- rhombohedral K3 Np1 Pm3 S8 in R-3m: HSE (remark: 4f levels left out) calculated VBM–CBM gap 2.99 eV
- orthorhombic H5 Rh1 Sr1 in Pbcm: r²SCAN B/G 1.75, vl 4.59 km s⁻¹, transverse sound velocity 2.62 km s⁻¹, average elastic wave velocity vm 2.91 km s⁻¹, Debye temperature θD 401 K, glass limit of κ_lat 1.2 W/mK
- triclinic Mn1 P4 Si4 in P1: r²SCAN unscreened plasma frequency 1.72 eV, square root of the mean-square Fermi velocity 3.23 ×10⁵ m/s, product of electrical resistivity ρ and carrier mean free path λ 58.4 ×10⁻¹⁶ Ω m², smallest intraband plasma frequency 1.45 eV, maximum plasma frequency 2.04 eV, ρλ product along the best axis 42.5 ×10⁻¹⁶ Ω m²
- rhombohedral Mn1 Pt1 Sb2 Ti2 in R3m: r²SCAN unscreened plasma frequency 1.65 eV, square root of the mean-square Fermi velocity 2.58 ×10⁵ m/s, product of electrical resistivity ρ and carrier mean free path λ 49.9 ×10⁻¹⁶ Ω m², smallest intraband plasma frequency 1.39 eV, maximum plasma frequency 1.77 eV, ρλ product along the best axis 46.2 ×10⁻¹⁶ Ω m²
- orthorhombic Bi1 Hf1 in Cmcm: r²SCAN cell volume per atom 24.6 Å^3/atom
- tetragonal Fe2 Zn1 in I4/mmm: r²SCAN Fe magnetic moment 2.74 Bohr magnetons, Zn magnetic moment -0.09 Bohr magnetons
- MgNiPdIn in F-43m: r²SCAN spectral position of the reflectivity minimum 420 nm, reflectivity at the dip 39 %
- tetragonal chromium oxide trifluoride in P4_1: r2SCAN+U mean Bader charge on chromium atoms 2.29 e, mean Bader charge on oxygen atoms -0.43 e, mean Bader charge on fluorine atoms -0.62 e